Simulation summary

r2SCAN+rVV10 gives a surface Hf atom (bonded to 5 O and N; 1.3 Å below the surface's top heavy atom; one of 4 alike) of HfO2(001) (monoclinic, aminated, 3.8 bridging NH2 + 3.8 bridging OH per nm²) (remark: the surface is metastable, as it has a lower form) a shortest bond length Hf-O of 1.98 Å, a longest bond length Hf-O of 2.20 Å and a bond length Hf-N of 2.20 Å.
r2SCAN+rVV10 gives a Hf atom (in C4H15HfN2O3Si; bonded to 3 O and N, and to 2 O of the surface) of the adsorbed product of the step Hf-O-H* + SiH(NMe2)3 → Hf-O-SiH(NMe2)2* + HNMe2 (earlier: HfCl4 binds at O-H and loses Cl as HCl, then H2O replaces the grafted group's Cl with OH, releasing HCl (three times)) on SiO2(101) (α-cristobalite, single SiOH: 4.9 nm⁻²) (adsorbate coverage of 0.61 per nm²) (remark: the product may have lower forms) a shortest bond length Hf-O of 1.93 Å, a longest bond length Hf-O of 2.06 Å, a bond length Hf-N of 2.48 Å, a shortest bond length Hf-O (to the surface) of 1.96 Å, a longest bond length Hf-O (to the surface) of 2.39 Å and a height above the adsorbate-free surface's top heavy atom of 1.3 Å.
r2SCAN+rVV10 predicts that a Hf atom (bonded to 4 O, and to W of the surface) of intact adsorbed Hf(OMe)4 on pristine W(110) (adsorbate coverage of 0.88 per nm²) has a shortest bond length Hf-O of 1.92 Å, a longest bond length Hf-O of 2.13 Å, a bond length Hf-W (to the surface) of 2.76 Å and a height above the adsorbate-free surface's top heavy atom of 2.4 Å.